DFT results

* wurtzite AlN (P63mc), Cr on Al's site, net spin 2 μB at charge +1 and 3 μB at charge 0: HSE (remark: such values missed their lab check) photoluminescence linewidth at 0 K for recombination of a valence-band hole with the defect in charge state 0 0.61 eV
* cubic Y2O3 (Ia-3), Sb on Y's site, on the Y site with 6 O neighbours at a mean 2.28 Å, net spin 0 μB at charge +2 and 1 μB at charge +1: HSE (remark: one charge is never the lowest (negative U); the host also self-traps holes; such values missed their lab check) photoluminescence linewidth at 0 K for recombination of a valence-band hole with the defect in charge state +1 0.71 eV